the gas-phase reaction Ti2F8 → 2 TiF4 was studied in rev-vdW-DF2//PBE0-D3(BJ) (remark: not checked against measurements), where its dissociation enthalpy ΔH_diss at 298 K equals 15.9 kJ/mol. the gas-phase reaction Cu2I2 → 2 CuI was studied in PBE0-D3(BJ) (remark: not checked against measurements), where its dissociation enthalpy ΔH_diss at 298 K equals 227.4 kJ/mol and its entropy change on reaction at a temperature of 298 K and a pressure of 1 bar equals 144 J/(mol K).